MoSbOF<sub>9</sub> in P2<sub>1</sub>/c
functional: r²SCAN+rVV10
vibrational free energy (50 K): 60 meV/atom
vibrational free energy (100 K): 57 meV/atom
vibrational free energy (200 K): 42 meV/atom
vibrational free energy (298 K): 19 meV/atom
vibrational free energy (600 K): -87 meV/atom
vibrational free energy (1000 K): -284 meV/atom

MnPtTeO<sub>6</sub> in P-31c
functional: r²SCAN+U
rms displacement along one axis at 298 K (Mn): 0.079 Å
rms displacement along one axis at 298 K (Pt): 0.055 Å
rms displacement along one axis at 298 K (Te): 0.057 Å
rms displacement along one axis at 298 K (O): 0.076 Å